Simulation summary

Formula, Theory, Magnetic moment [μB/atom]
Yb-124 (Ba2YbCu4O8), DFT-r2SCAN, 0.00